Calculated properties

compound	symmetry	theory	lowest zone-center optical phonon frequency (negative if imaginary) [1/cm]
antifluorite dilithium telluride	Fm-3m	rSCAN	248.2